{"compound": "θ-Al2O3", "space_group": "C2/m", "system": "Hf on Al's site next to a vacancy of O", "method": "PBE0", "charge-state transition level (1+/0) referenced to the VBM [eV]": 4.91, "charge-state transition level (0/1-) referenced to the VBM [eV]": 6.05}